DFT results

rev-vdW-DF2 gives atomic Cl adsorbed on Si-terminated tetragonal MoSi2(112) precovered with 9.7 F per nm² (1.24 nm² cell) (remark: the surface itself rearranges; the layer rearranges into a higher form than its reference, and a lower one may exist; may include a further rebuilding of the surface) a shortest bond from adsorbate Cl to surface Si of 2.08 Å.